Simulation summary

Crystal, Space group, System, Theory, Result
cubic yttrium oxide, Ia-3, "nearest-neighbor Si_Y–F_O pair, charge +2, C1 symmetry", HSE06 at r2SCAN's lattice, ⟨d(Si–O)⟩ over 4 O neighbors of the defect Si 1.684 Å; ⟨d(F–Y)⟩ over 3 Y neighbors of the defect F 2.276 Å
wurtzite ZnO, P63mc, "Cu on Zn's site next to Si on Zn's site, charge +2, C1 symmetry", RPBE at r2SCAN's lattice, ⟨d(Si–O)⟩ over 4 O neighbors of the defect Si 1.667 Å